(101) surface of α-cristobalite SiO<sub>2</sub> with 4.9 Q³ silanols per nm², reaction O-GaMe2* + MeNH2 → O-GaMe(NHMe)* + CH4 (co-reactant's ligand exchange; following O-H* + GaMe3 → O-GaMe2* + CH4; the grafted Ga is bonded to one O and one OH of the surface), computational cell spanning 1.63 nm^2 | r2SCAN+rVV10 | TS bond length of the new Ga-N bond 1.99 Å | TS bond length of the new H-O bond 1.66 Å | TS bond length of the new H-C bond 1.27 Å | TS bond length of the scissile N-H bond 1.05 Å | TS bond length of the scissile O-H bond 1.40 Å | TS bond length of the scissile Ga-C bond 2.17 Å